{"compound": "Ru(EtCp)2 adsorbed on bare W(110)", "system": "coverage 0.88 per nm², intact", "method": "r2SCAN+rVV10", "remark": "this method missed its lab check; partly dissociated, with a bond stretched by over 18%", "adsorption energy (negative if bound) [eV]": -3.70}
{"compound": "acid hydrolysis of the In–As bond in the InAs cluster model InCl₂(H₂O)-AsH₂ by aqueous H₃O⁺", "system": "3 further explicit waters, etchant at 1 mol/L, hydrolysis", "method": "PBE0-D3(BJ)/SMD//B3LYP-D4", "remark": "this method missed its lab check; the change with temperature is unreliable; the metal has fewer neighbors than in many solids, so may react far more easily than its film; the metal may hold too few waters; ωB97M-V's barriers on metals are below measured ones", "log10 of the reaction rate per bond in 1/s from the Eyring equation at 80 °C with 1 M etchant": 1.7, "log10 of the reaction rate per bond in 1/s from the Eyring equation at 160 °C with 1 M etchant": 1.8}
{"compound": "gaseous GeH4", "system": "name: germane", "method": "binary-encounter-Bethe (BEB) theory on Hartree-Fock orbitals with an ωB97M-V threshold", "peak total electron-impact ionisation cross-section [Å²]": 5.42}
{"compound": "P42/nmc tetragonal Hf₀.₅Zr₀.₅O₂, Ca on 3.12% of cation sites, compensating O vacancies on 1.56% of O sites", "system": "clamped to the polar phase's (001) plane at -3% biaxial strain, in its own lowest orientation, one quasi-random Zr16Hf15CaO63 cell", "method": "r2SCAN+rVV10", "cell volume per cation [Å³]": 32.59, "σ∥ (mean in-plane stress, tensile positive) [GPa]": -9.4}
{"compound": "gaseous CH2FCHF2⁺", "system": "doublet, cation of: 1,1,2-trifluoroethane", "method": "ωB97X-D3(BJ)", "Hirshfeld spin density on the CH group": 0.30}
{"compound": "Sb substituting for Ga in free-standing monolayer GaSe", "method": "r2SCAN+rVV10", "remark": "such values missed their lab check", "E(0/-) - E_VBM [eV]": 2.06, "E_CBM - E(0/-) [eV]": 0.53, "(0/-1) charge transition level relative to the vacuum level [eV]": -4.03, "E(-/2-) - E_VBM [eV]": 2.83, "E_CBM - E(-/2-) [eV]": -0.24, "(-1/-2) charge transition level relative to the vacuum level [eV]": -3.25}
{"compound": "S-doped ZnO (P63mc, 2.78% of O sites substituted, 1.2×10²¹ cm⁻³)", "system": "periodic array of neutral dopants, at the undoped r2SCAN lattice, no spin-orbit coupling", "method": "TASK on r2SCAN geometries", "remark": "not checked against measurements", "energy shift upon doping of the lowest component of the split valence band maximum [eV]": -0.246, "spectral weight carried by the lowest component of the split valence band maximum [%]": 11, "dopant-induced energy shift of the second-lowest-lying state split from the valence-band edge [eV]": 0.093, "spectral weight (SW) of the second lowest of the levels split from the top of the valence band [%]": 83}
{"compound": "niobium phosphide", "space_group": "I4₁md", "system": "free-standing wire, 0.42 nm across and running along [110],, 4 atoms per repeat, as Nb2P2", "method": "RPBE on rescaled r2SCAN geometries", "remark": "the relaxation wasn't fully converged", "DOS at EF [states/(eV atom)]": 0.546}